Within r2SCAN+rVV10, polar o-HfO₂ (101) (bulk Pmn2_1, free-standing slab, 6 cation layers) (hkl for a 3.4 × 5.1 × 3.8 Å cell, 1 × (F⁻ added on the + face, O → F on the − face) per 26 Å² cell) (remark: not checked against measurements; includes the effect of the field from its faces' net charge; it may have no barrier to the lower form; rough, as the bare film leaves this phase; only metastable) is found to have an energy change from the bare film (per pair of charges put on the faces, taking up HF and giving off H2O, negative if favorable) of -0.597 eV.

a freestanding ZrO₂ membrane with (001) faces and 6 cation layers, derived from the polar oIII polymorph (Pca2_1) (polar axis ∥ c, 2 × (F⁻ added at the P+ face, O → F at the P− face)/27 Å², faces defined by as-cut P) was studied in LDA on r2SCAN+rVV10 geometries (remark: not checked against measurements; the film left that phase as it relaxed, and what it became depends on the search; rough, as the bare film leaves this phase), where its energy change from the bare film (per pair of charges put on the faces, taking up HF and giving off H2O, negative if favorable) equals -3.419 eV.